Simulation summary

amorphous hydrogenated silicon carbonitride (a-SiCN:H) containing 21 at.% hydrogen (Si46N32C26H28 model), one triplet O2 molecule, lowest-energy interstitial site of one cell, centre 2.15 Å from the nearest pristine host atom, shortest contact with the host O···H 2.10 Å by r2SCAN+rVV10 (remark: not checked against measurements; the glass is a bond-switching model; the search can miss sites where the gas takes an electron or reacts; for the intact gas, which may also react with the glass) => dissolution energy (referenced to the free gas, negative if favorable) -0.08 eV, ZPE correction to E_sol 0.03 eV
hydroxylated α-cristobalite SiO2(101) (single silanols, 4.9 OH/nm²), Cl atom (in C2H5Cl3Mo; bonded to Mo; accepting an H bond from O) of the adsorbed product of the step O-MoCl4* + BEt3 → O-MoEtCl3* + BEt2Cl (earlier: MoCl5 binds at O-H and loses Cl as HCl), 0.61 nm⁻² coverage by r2SCAN+rVV10 (remark: the product may have lower forms) => interatomic distance between bonded Cl and Mo atoms 2.31 Å, d(H···A) of the H-bond accepted from O 2.50 Å, z coordinate relative to the highest non-hydrogen atom of the slab without adsorbate 2.3 Å
isolated As⁰–Te⁰ atom pair, lowest state found, E(AB) − E(A) − E(B) by scalar-relativistic Hartree-Fock (remark: not checked against measurements) => interaction energy at a separation of 0.3 Å 10222.3 eV, interaction energy at a separation of 0.35 Å 6930.9 eV, interaction energy at a separation of 0.45 Å 3440.0 eV, interaction energy at a separation of 0.5 Å 2484.4 eV, interaction energy at a separation of 0.6 Å 1405.3 eV, interaction energy at a separation of 0.7 Å 846.8 eV
(2×1)-reconstructed Si0.5Ge0.5(100) surface with each dimer atom terminated by one chlorine atom, etch step (*Ge)SiCl3 + *Ge-Cl → *Ge-*Ge + SiCl4(g), where the two that stay were already bonded before the step (SiCl4 leaving, with a neighbour's Cl; once the site has reacted with 2 HCl), Si site with initial Si-Cl bond lengths of 2.03, 2.03 and 2.04 Å and Si-Ge of 2.43 Å, cleavage of the 2.43 Å bond, 1.22 nm² surface cell by RPBE//r2SCAN+rVV10 (remark: not checked against measurements; includes the strain of a crowded layer; may include the relief of strain in an etched pit; one random arrangement of the alloy) => reaction energy (to the adsorbed products, before desorption) -0.88 eV
the gas-phase dissociative ionization e⁻ + CF3CHFCHF2 → CHF2CHF + CF3⁺ + 2 e⁻, parent molecule: 1,1,1,2,3,3-hexafluoropropane by PBE0-D3(BJ)//ωB97X-D3(BJ) => thermodynamic threshold energy at 0 K 12.87 eV
Cu3Au-type VIr3, relaxed using the r2SCAN functional by PBEsol + Boltzmann transport with a constant mean free path (remark: the same calculation in r2SCAN missed its lab check) => nH(295 K) from the magnitude of the mean Hall coefficient 11.9 ×10²² cm⁻³, ratio of Hall mobility to mean free path (in nm) at 295 K 0.508 cm2/V·s
amorphous oxide of In and Zn in the atomic ratio 1:1, Zn atom (bonded to 4 O at 1.94 to 2.05 Å), quenched structure 2, no defects by LAK on r2SCAN geometries (remark: such values missed their lab check; a learned potential made the glass; the sign means little, as η is near 1) => ⁶⁷Zn NMR quadrupolar coupling parameter C_Q -16.1 MHz
amorphous InGaZnO4, In atom (bonded to 6 O; 3.64 Å from the defect) at an O vacancy (charge +2; the missing O was bonded to 2 In, 1 Ga and 1 Zn; nearest metals In at 2.3 Å, In at 2.3 Å, Zn at 2.5 Å, Ga at 2.9 Å and Ga at 3.2 Å) by r2SCAN meta-GGA (remark: such values missed their lab check, which had only other elements; a learned potential made the glass) => ¹¹⁵In nuclear quadrupole coupling constant (C_Q) 80 MHz, ηQ 0.47